Calculated properties

Compound & Theory & Smallest bond length between Zr of the adsorbate and Al of the surface [Å] & d(C–H) in the adsorbate [Å] & d(Zr–O) in the adsorbate [Å] & d(C–O) in the adsorbate [Å] \\
\hline
Zr(CH₃O) adsorbed on the ZrAl₃(110) surface, D0₂₃ structure, Al-terminated & rev-vdW-DF2 & 2.81 & 1.10 & 1.92 & 1.41 \\